Simulation summary

ZrTiZn<sub>2</sub> in P4/mmm by DFT-r2SCAN → magnetic moment 0.00 μ_B/atom
Mg<sub>2</sub>TeSe in R3m by DFT-HSE06 → magnetic moment 0.00 μ_B/atom
ScCuGe in P-62m by DFT-r2SCAN → shear modulus G 76 GPa, Young's modulus 186 GPa
CdIn<sub>4</sub>P<sub>4</sub>Se in R3m by r2SCAN+rVV10 → crystallographic density D<sub>x</sub> 4.94 g/cm^3, E<sub>hull</sub> (compound itself excluded from the hull) 11 meV per atom, cohesive energy E<sub>c</sub> 3.30 eV per atom